Compound & Space group & Method & Remark & Heat of formation [eV per atom] & measured \\
\hline
CaBGeH & P3m1 & DFT (LDA) & - & -0.42 & - \\
SnInAg$_{2}$ & P4/mmm & DFT-PBE & - & 0.05 & - \\
delta-titanium mononitride & - & MACE-MPA-0 (machine-learned potential) & - & -1.78 & formation enthalpy -337.86 kJ/mol (298 K) \\
ordered Sr$_{0.25}$Ca$_{0.75}$S & Pm$\bar{3}$m & DFT-PBEsol & - & -2.18 & - \\
NbWSi$_{4}$ & P4/mmm & DFT-PBE & - & -0.40 & - \\
ScZr$_{3}$ & Pm$\bar{3}$m & DFT-PBE & doubtful: it includes the strain energy of another functional's geometry & 0.04 & - \\
B2 YRh & Pm$\bar{3}$m & PET-OMAD-S (machine-learned potential) & - & -0.82 & formation enthalpy -152 kJ/mol (298 K, high temperature calorimetry) \\
CsK3H4 & Pm-3m & PET-OMAD-S (machine-learned potential) & - & -0.19 & - \\